DFT results

Q: What does MACE-MPA-0 (machine-learned potential) give for CdAu<sub>2</sub>GeS<sub>4</sub> (#38) (remark: doubtful: it relaxed to a cell whose proportions differ from the given one's by over 8%; without LO-TO splitting)?
A: The top zone-centre optical mode is 305 cm^-1.

Task: estimate the PBEsol+DMFT result for CoTi<sub>2</sub>N<sub>2</sub> (#139) (at the lattice parameters of Hf<sub>2</sub>CoN<sub>2</sub>).
Answer: long-time d-shell moment in the paramagnet (maximum over sites) 0.632 Bohr magnetons, largest unscreened (instantaneous) d-shell local moment 1.469 Bohr magnetons and QP mass enhancement 2.627